InGaZnO₄ (R3m) with [W_Ga] = 4.9×10²⁰ cm⁻³ (4% of all Ga sites), Ga and Zn each in their own layers, supercell of neutral dopants, lattice constants from undoped r2SCAN, 3m dopant site, SOC not included by LAK on r²SCAN geometries (remark: not checked against measurements; another form is close in energy, and other methods may prefer it) -> second-lowest minority-spin W d conduction-band level, mean energy above the VBM 4.90 eV, E_bottom of the second-lowest minority-spin W d level in the CB measured from the VBM 4.83 eV, E_top of the second-lowest minority-spin W-d resonance in the conduction band, relative to the valence-band maximum 4.97 eV, filling of the second minority-spin W d level counted up from the lowest, in the conduction band 0.0 %, fraction on W of the second-lowest minority-spin W d level in the conduction band 62 %